With HSE06, we obtain for MgPPt5 (P4/mmm) (r2SCAN-relaxed structure) a v_F (Fermi-surface average) of 7.48 ×10⁵ m/s.